Calculated properties

- LaHfSbO6 (space group P312): DFT (r2SCAN) mean electron effective mass 0.55 electron masses
- YAl3O6 (space group R-3): LAK mean electron effective mass 0.49 electron masses
- Cs3K2AuP2 (space group R-3m): DFT (PBEsol) (remark: doubtful) mean electron effective mass 0.24 electron masses
- C6H6N4O2 (space group P-1): r²SCAN+D3(BJ)-ATM (remark: doubtful) mean electron effective mass 2.71 electron masses
- C9H5N (space group P-1), (010)-plane biaxial strain: +3%, cell clamped out of plane: rVV10 mean electron effective mass 2.26 electron masses
- AuS2Cl (space group C222_1), -1% [100] uniaxial strain: PBEsol+D3 mean electron effective mass 0.42 electron masses
- Li2AuTaSe2S2 (space group Fmm2): DFT (PBEsol) mean electron effective mass 0.34 electron masses
- AuCuBi2O2S2 (space group P-4m2): r²SCAN+D3(BJ) mean electron effective mass 0.30 electron masses
- C28H30O2S2 (space group P-1), at p = 3 GPa: SCC-DFTB+LJ (tight binding) (remark: doubtful) mean electron effective mass 7.47 electron masses
- Cd3Mg2STe4 (space group Cm): DFT (r2SCAN) mean electron effective mass 0.16 electron masses
- Li2AlGaSe2Te2 (space group P1): DFT (PBEsol) (remark: doubtful) mean electron effective mass 0.18 electron masses
- Ba2Cu2Cd2S5 (space group C2/m): r²SCAN+D3(BJ)-ATM mean electron effective mass 0.28 electron masses
- Sr2ZrHfO6 (space group Fm-3m): HISS mean electron effective mass 0.48 electron masses
- K2SnBr6 (space group I4/m): DFT (PBEsol) mean electron effective mass 0.43 electron masses
- Nb2O5 (space group P-1), at p = 8 GPa: r²SCAN+D3(BJ) mean electron effective mass 1.41 electron masses [measured: Nb2O5 (phase not stated) at ambient pressure: electron mass = 3 m_e (density-of-states)]
- theta-Al2O3, +1.12% shear, axes [100] and [010]: mBJ (remark: doubtful: the differences between the cells may be largely numerical noise or rounding) mean electron effective mass 0.43 electron masses